Simulation summary

Ir3Cu4Al3 [P2/m], (100)-oriented surface, 16.9 Å film by DFT (r2SCAN) -> DOS within ~0.2 eV of E_F 0.442 states/eV per atom
BaGaGeH [P3m1], neutral Ga vacancy (VGa), 36-atom cell, from the pure elements by hybrid DFT (HSE06) (remark: doubtful: it includes the strain energy of another functional's geometry) -> energy of formation 3.31 eV
Fe3GaSi2 [P6/mmm] by DFT (r2SCAN) -> DOS within ~0.4 eV of E_F 0.428 states/eV per atom, spin polarization near E_F -23.28 %, maximum atom-resolved spin moment 1.923 μB
ScNi2Al2 [P4/nmm], (100)-oriented surface, 3.8 Å film by hybrid DFT (HSE06) (remark: doubtful) -> vacuum work function 3.96 eV
NaHCN2 [Pbcm] by HISS -> calculated widest gap in the density of states around E_F 6.137 eV, calculated HOMO-LUMO energy gap ΔE_HL 6.137 eV
pseudowollastonite-type SrSiO3 by DD-RSH-CAM -> calculated widest gap in the density of states around E_F 8.968 eV, calculated HOMO-LUMO energy gap ΔE_HL 8.968 eV
ordered CdS0.6Se0.2Te0.2 [Imm2], (010)-oriented surface, 8.5 Å film by r2SCAN+D3(BJ)-ATM (remark: doubtful: it includes the strain energy of another functional's geometry) -> surface energy γ 0.45 J/m2
pyrite-type PdSe2, Sn incorporated on the Pd sublattice (SnPd), 1 in 8 by optB88-vdW (remark: doubtful: it includes the strain energy of another functional's geometry) -> substitution energy E_sub 0.55 eV